With LAK on r²SCAN geometries, we obtain for a Ga atom (bonded to 4 O; 3.88 Å from the defect) at an O vacancy (charge +2; the missing O was bonded to 2 In and 1 Ga; nearest metals In at 2.3 Å, In at 2.4 Å, Ga at 3.3 Å, In at 3.4 Å and In at 3.6 Å) in amorphous InGaO_x (In/Ga = 1/1) (remark: such values missed their lab check; a learned potential made the glass) a ⁷¹Ga NMR quadrupolar coupling parameter C_Q of -17.2 MHz.

With r²SCAN with semicore states, we obtain for a Ga atom (bonded to 4 O at 1.84 to 1.90 Å) (the lower in coupling of 2 such) in non-crystalline Ga2O3 (undefected host, quenched structure no. 7) (remark: such values missed their lab check; a learned potential made the glass; the sign means little, as η is near 1) a ⁷¹Ga NMR quadrupolar coupling parameter C_Q of -16.5 MHz.

With HSE06 on r²SCAN geometries, we obtain for a Ga atom (bonded to 4 O; 3.67 Å from the defect) at interstitial H (charge -1; as a hydroxyl; nearest metals Ga at 2.4 Å, Ga at 2.7 Å, In at 2.7 Å, Ga at 2.8 Å and In at 3.2 Å) in amorphous In-Ga oxide (In:Ga = 1:5) (remark: such values missed their lab check; a learned potential made the glass; it may ionize in a larger cell; metals trap two of the electrons, and in HSE06 such forms are almost never as stable as charge +1) a ⁷¹Ga NMR quadrupolar coupling parameter C_Q of 33.4 MHz.

With DFT (r2SCAN), we obtain for a Ga atom (with a share of the trapped electrons; neighbours O at 1.86, 1.88 and 1.96 Å; nearest metal Ga at 2.46 Å; 1.48 Å from the defect) at an O vacancy (charge 0; the missing O was bonded to 3 Ga; nearest metals Ga at 1.5 Å, Ga at 1.9 Å, Ga at 2.2 Å, Ga at 3.1 Å and Zn at 3.4 Å) in amorphous Ga-Zn oxide (Ga:Zn = 2:1) (remark: such values missed their lab check; a learned potential made the glass; includes a lasting rearrangement of the glass) a ⁷¹Ga NMR quadrupolar coupling parameter C_Q of -31.0 MHz and an EFG asymmetry parameter η of 0.23.